Simulation summary

Ni-Mn-Fe compound Ni₆MnFe₅ (space group Cm)
functional: HSE06 hybrid DFT
remark: doubtful: it includes the strain energy of another functional's geometry
energy of mixing from NiFe and NiMn in the P2/m structure: -33.02 meV/atom